First-principles data

Crystal & Case & Functional & Remark & Relaxation volume (charge +1, Fermi level at the valence band top) [Å³] & Relaxation volume (charge +1, Fermi level at the conduction band bottom) [Å³] & Slope of the formation energy with tensile biaxial strain in the (001) plane (charge +1, Fermi level at the valence band top) [meV/%] & Slope of the formation energy with tensile strain under uniaxial stress along [110] (charge +1, Fermi level at the valence band top, minimum over orientations) [meV/%] & Slope of the formation energy with tensile strain under uniaxial stress along [110] (charge +1, Fermi level at the valence band top, maximum over orientations) [meV/%] \\
\hline
beta-SiC & vacancy-Al pair (V$_{\mathrm{C}}$–Al$_{\mathrm{Si}}$), lowest-energy structure taken separately for each charge & DFT-r2SCAN & not checked against measurements & 1.8 & 1.3 & -34 & -28 & -9 \\